crystal; symmetry; system; theory; remark; result
ReTa2S5Se; Cm; 2D slab, 1-layer slab; rMGGAC; doubtful; vacuum work function 6.14 eV
As4S3Te3; Cm; sheet, 2 layers; rev-vdW-DF2; -; "mean NN distance 2.557 Å; thickness between the outermost atoms 16.52 Å; mean interlayer distance 9.578 Å"
Ti2V2O7; C2/m; (0 1 0) face, film thickness 4.3 Å; r2SCAN; -; IP 4.43 eV
Sn5Ag6; C2/m; neutral silver-site vacancy (V_Ag) (12-fold site), 33-atom supercell; r2SCAN+SOC; -; N(E) within ~0.4 eV of EF 0.348 states/eV per atom
NiZr5Sb3; P6_3/mcm; substitutional cobalt impurity at the nickel site (Co_Ni), site fraction 1/4; PBEsol; -; substitution energy 0.43 eV
AgTi3; P4/nmm; (1 0 0) face, film thickness 8.6 Å; SCAN+rVV10; -; N(E) within ~0.2 eV of EF 1.028 states/eV per atom
Mn3RhTe8; R-3m; -; r2SCAN+rVV10; -; E_form -0.41 eV/atom
germanium carbide; P2/m; -; rVV10; -; "cell parameter a 5.900 Å; b 3.343 Å; lattice parameter c 6.873 Å; density ρ 4.496 g cm⁻³; mean NN distance 1.678 Å; cell angle beta (conventional cell) 112.7 °"
Ga3P2As; P3m1; substitutional germanium impurity at the gallium site (Ge_Ga) (site 4 of 6), site fraction 1/18; r2SCAN; doubtful; "total spin moment ms of the cell 0.250 μB; largest local spin magnetic moment μ_spin 0.038 μB"
FeGe3; P-1; neutral Ge vacancy (site 3 of 3), 32-atom cell, Fe-rich; HSE06; doubtful: it includes the strain energy of another functional's geometry; defect formation enthalpy ΔHf 2.07 eV
PdSrP; P-6m2; -; PBEsol; without LO-TO splitting; ω_max(Γ) 310 cm⁻¹
Y2SnC; R-3m; (11-20) surface, 5.4 Å film; HSE06; -; vacuum work function 2.74 eV